When As on B's site next to Be on B's site in cubic BAs in F-43m (charge -1, atom: Be with 4 As at 2.12 to 2.14 Å, part of the defect) is calculated with HSE06 ΔSCF on r2SCAN geometries (remark: such values missed their lab check, which had only other elements; one k-point can split like atoms by about 0.3 eV), the Be 1s XPS chemical shift vs. Be on the B site (q = -1) is 0.23 eV. When a Ti–N defect pair (Ti_{Ga}–N_{O}) in β-Ga2O3 in C2/m, #12 (charge 0, at a 3-fold site of O and a 6-fold site of Ga, Cs symmetry, local vibrational mode: the only one, mainly a stretch of Ti-N) is calculated with RPBE at r2SCAN's lattice (remark: its lab check passed, but had no case like this), the harmonic vibrational frequency is 905 cm-1. When a N–Al defect pair (N_{B}–Al_{B}) in h-BN in P6_3/mmc, #194 (at the measured lattice, charge +1, spin 1/2, about C1 symmetry, nucleus: N with 1 N at 1.38 Å and 2 B at 1.46 to 1.48 Å, 1.38 Å from the atom with the most spin) is calculated with HSE06, the PAW-sphere p spin population of the atom is 0.056 electrons. We ran LDA on wurtzite-type AlN with gallium substituted on 8.33% and lanthanum on 8.33% of the cation sites (zero stress, one Al40Ga4La4N48 SQS supercell, coherent switching path through the planar layered-hexagonal structure) (remark: not checked against measurements) and found that its barrier height for polarization switching is 260.9 meV per formula unit, its ΔE(reversed − initial), same dopant site occupancy is 5.1 meV per formula unit and its Ps = ΔP/2 along the c axis is 128.8 μC/cm². We ran transition-state theory with Eckart tunneling on ωB97M-V//ωB97X-D3(BJ) on the gas-phase reaction Ta(NH2)3I2 + NH3 → Ta(NH2)4I + HI (remark: this method missed its lab check on rates) and found that its log₁₀ of the second-order rate constant (cm³ molecule⁻¹ s⁻¹) in the infinite-pressure limit at 100 °C is -18.2, its log₁₀ of the second-order rate constant (cm³ molecule⁻¹ s⁻¹) in the infinite-pressure limit at 200 °C is -17.2, its log₁₀ of the second-order rate constant (cm³ molecule⁻¹ s⁻¹) in the infinite-pressure limit at 300 °C is -16.5 and its log₁₀ of the second-order rate constant (cm³ molecule⁻¹ s⁻¹) in the infinite-pressure limit at 400 °C is -16.0. When tetragonal (P42/nmc) ZrO2 with Sn on 6.25% of the cation sites (clamped to the polar phase's (001) plane at -2% biaxial strain, in its own lowest orientation, one quasi-random Zr30Sn2O64 cell) is calculated with LDA (remark: the same calculation in r2SCAN+rVV10 missed its lab check), the energy referenced to the polar Pca21 film is 1.2 meV per formula unit. When O_i near the SiO2/Si-strained Si0.75Ge0.25(110) interface (0.6 Å into the Si0.75Ge0.25 from interface 1, bonded to 2 Si at charge 0, Fermi level at the VBM of Si0.75Ge0.25, against O2 molecules) is calculated with HSE06 (remark: one site in one model; not checked against measurements), the formation energy, charge state 0 is -2.94 eV. We ran optB88-vdW//rev-vdW-DF2 on the reaction Rh(EtCp)(chd)* → Rh(EtCp)* + chd* on Rh(211) precovered with 7.9 NH per nm² (1.78 nm² cell, chd: 1,3-cyclohexadiene) (remark: the same calculation in rev-vdW-DF2 missed its lab check on clean surfaces' barriers; any barrier to entering the layer is left out) and found that its TS energy vs. gas-phase reactant is -0.23 eV. When polar orthorhombic (Pca21) Hf0.5Zr0.5O2 with Sr on 6.25% of the cation sites and Nb on 12.5% of the cation sites (stress-free, one quasi-random Hf13Zr13Nb4Sr2O64 cell, uniform polarization reversal through the tetragonal structure) is calculated with r2SCAN+rVV10, the transition-state volume per cation is 34.02 Å3 and the theoretical band-gap energy (at the transition state) is 3.46 eV. We ran r2SCAN-D4//ωB97X-D3(BJ) on the gas-phase dissociative electron attachment e⁻ + ZrCl3(dmae) → ZrCl2(dmae) + Cl⁻ (dmae: 2-dimethylaminoethoxo) (remark: not checked against measurements) and found that its thermochemical threshold Eth(0 K) is 1.40 eV. When a Ga atom (neighbours O at 1.88, 1.89, 1.89, 1.92 and 2.24 Å; nearest metal Zn at 2.92 Å; 2.38 Å from the defect) at interstitial H (charge +1; as a hydroxyl; nearest metals Ga at 2.4 Å, Ga at 2.4 Å, Zn at 2.6 Å, Zn at 2.7 Å and In at 2.8 Å) in amorphous phase of In-Ga-Zn-O with 1:2:1 cation stoichiometry is calculated with HSE06 on r2SCAN geometries (remark: such values missed their lab check; a learned potential made the glass; the sign means little, as η is near 1), the ⁷¹Ga quadrupolar coupling constant C_Q is 16.9 MHz and the EFG asymmetry parameter η is 0.98. We ran r2SCAN on a periodically ordered alloy containing 1 Cl_N per 8 N lattice sites in titanium nitride TiN in Fm-3m, #225 (neutral Ti8N7Cl cell of symmetry Fm-3m, in tension along [100], other stresses relaxed) (remark: not checked against measurements; earlier instabilities weren't tested; the pure host has one before its peak) and found that its tensile σ_ideal (first true-stress peak) is 26.3 GPa, its critical engineering strain εc at peak tensile stress is 17.5 % and its solute-induced relative change in the host's ideal strength in tension is -17.4 %.